formula & case & functional & remark & result \\
\hline
zincblende indium(III) phosphide & Ni in an interstitial position, 1 × 10²⁰ cm⁻³ defects in the +1 charge state, 1 unpaired electron each, excluding scattering by free carriers & HSE06 (partly with r²SCAN force constants) + T-matrix and Boltzmann transport & the same calculation in r2SCAN missed its lab check on dopants that give free carriers; the defect's scattering is probably a little low; leaves out scattering by the defect's spin or reorientation; from a small supercell, whose images affect the defect strongly & lattice thermal conductivity at 300 K (free paths limited by boundaries to 20 nm) 3.77 W/(m K); lattice thermal conductivity at 300 K (free paths limited by boundaries to 100 nm) 7.99 W/(m K); lattice thermal conductivity at 300 K (free paths limited by boundaries to 1000 nm) 15.2 W/(m K) \\
Pb replacing Al at the Σ7 (321)[$\bar{1}$11] symmetrical tilt grain boundary in face-centred cubic Al & 0.30 nm² of boundary per Pb atom, tensile test along the boundary normal at T = 0 K, in-plane lattice constants held fixed, 52-site bicrystal, shortest in-plane dimension 4.9 Å, boundary separation 14 Å & r²SCAN & not checked against measurements; a rearranged structure's, as it gave way in part first, so it may depend much on the loading steps; usually a few % past an instability & ideal tensile strength (the highest normal stress) 6.3 GPa \\